With DFT (PBEsol), we obtain for Cl incorporated on the Si sublattice where Si-terminated CoSi2(111) meets Ta-terminated WC-type TaN(0001) in a coincidence lattice (solute coverage 1 atom per 0.86 nm², 7:12 coincidence cell, 10.9° rotation, TaN strained -2.2% and -2.2%) (remark: not checked against measurements; an idealized interface, with no sites tried inside the TaN) a segregation energy from a substitutional site in bulk CoSi2 (negative if bound) (most stable site) of -1.01 eV.
Calculations on a Ru_Co substitutional defect at the Σ5 (310)[001] symmetric tilt GB in CoSi2 (fluorite) (Γ = 1/0.89 atoms/nm²) with RPBE (remark: not checked against measurements) yield a segregation energy from a substitutional site in bulk CoSi2 (negative if bound) (most stable site) of -1.14 eV.